Computed values

Within LDA+U, PdO2 (palladium(IV) oxide) in P-3m1 (remark: doubtful: it relaxed to a cell whose proportions differ from the given one's by over 8%) is found to have a shear modulus (Hill average) of 64.49 GPa, a Young's modulus (Hill average) of 162.1 GPa, an elastic constant C11 of 375.4 GPa, an elastic constant C12 of 113.8 GPa, an elastic constant C13 of 61.60 GPa and an elastic constant C33 of 78.42 GPa.
ordered Mg0.4Cd0.6S0.6Se0.4 in R3m was studied in HSE03, where its theoretical smallest direct gap equals 1.744 eV.